NiFe (101̄0) surface (R3̄m), 5.0 Å film by PBE -> density of states within about 0.2 eV of the Fermi level 1.045 states/eV per atom, spin polarisation near the Fermi level -67.68 %, largest spin moment on one atom 3.054 μB
VTaC₂ (110) surface (P4/mmm), 8.7 Å film by PBEsol -> density of states within about 0.2 eV of the Fermi level 0.527 states/eV per atom
AgAuSSe (112̄0) surface (R3m), 8.0 Å film by PBEsol -> density of states within about 0.2 eV of the Fermi level 0.500 states/eV per atom
monoclinic silver(I) telluride (010) surface, 8.8 Å film by PBEsol -> density of states within about 0.2 eV of the Fermi level 0.096 states/eV per atom
TaWMo (100) surface (Fmm2), 4.8 Å film by PBE -> density of states within about 0.2 eV of the Fermi level 1.398 states/eV per atom
LuAl₃ (0001) surface (P6₃/mmc), 4.6 Å film by LDA (remark: doubtful) -> density of states within about 0.2 eV of the Fermi level 0.486 states/eV per atom
LaTiSi2 (Pmc21), (010) surface, 18.9 Å film by PBE -> density of states within about 0.2 eV of the Fermi level 0.845 states/eV per atom
NbTi (100) surface (Cmmm), 6.4 Å film by LDA -> density of states within about 0.2 eV of the Fermi level 1.335 states/eV per atom
LaIrSi-type BaPtAs (001) surface, 13.4 Å film by PBEsol -> density of states within about 0.2 eV of the Fermi level 0.409 states/eV per atom
YAuPb, thin (110)-oriented layer, about 10 Å thick by r2SCAN -> density of states within about 0.2 eV of the Fermi level 0.398 states/eV per atom
MoGe₂ (molybdenum digermanide), thin (001)-oriented layer, about 12 Å thick by LDA -> density of states within about 0.2 eV of the Fermi level 0.672 states/eV per atom
Ni₂MnIn (110) surface (Fm3̄m), 4.3 Å film by PBEsol -> density of states within about 0.2 eV of the Fermi level 0.672 states/eV per atom, spin polarisation near the Fermi level -12.79 %, largest spin moment on one atom 3.948 μB
HfVO4 (P-421m), (100) surface, 7.0 Å film by WC (remark: doubtful) -> density of states within about 0.2 eV of the Fermi level 0.183 states/eV per atom
epsilon-FeSi-type nickel monosilicide (001) surface, 8.9 Å film by r2SCAN -> density of states within about 0.2 eV of the Fermi level 0.279 states/eV per atom
PdNiInSb (100) surface (Pmn2₁), 5.5 Å film by PBEsol -> density of states within about 0.2 eV of the Fermi level 0.553 states/eV per atom
Ga₂NAs (P3m1) by PBEsol -> density of states within about 0.2 eV of the Fermi level 0.139 states/eV per atom
ZrVNi₄ (100) surface (C2/m), 7.8 Å film by PBEsol -> density of states within about 0.2 eV of the Fermi level 0.962 states/eV per atom
GaSe (P63/mmc) by PBEsol -> density of states within about 0.2 eV of the Fermi level 0.326 states/eV per atom
TiCrC₂ (101̄0) surface (R3̄m), 5.1 Å film by PBE (remark: doubtful) -> density of states within about 0.2 eV of the Fermi level 0.694 states/eV per atom
W3Mo2 (Fmmm) by RPBE -> density of states within about 0.2 eV of the Fermi level 0.492 states/eV per atom
HfPtGe₂ (010) surface (Pmn2₁), 11.5 Å film by PBEsol -> density of states within about 0.2 eV of the Fermi level 0.534 states/eV per atom
GeSi3C3Sn (R3m) by PBEsol -> density of states within about 0.2 eV of the Fermi level 0.134 states/eV per atom
ZrTa₂C₃ (101̄0) surface (P3̄m1), 11.0 Å film by r2SCAN -> density of states within about 0.2 eV of the Fermi level 0.257 states/eV per atom
TiMoN₂ (101̄0) surface (P3̄m1), 7.3 Å film by LDA -> density of states within about 0.2 eV of the Fermi level 0.568 states/eV per atom